Computed values

At the mBJ level, Ti replacing Lu (TiLu) in LuScB2O6 (R-3, No. 148) (1 in every 4 substituted) shows a net magnetic moment of the simulation cell (spin only) of 1 μB and a largest local spin magnetic moment μ_spin of 0.913 μB.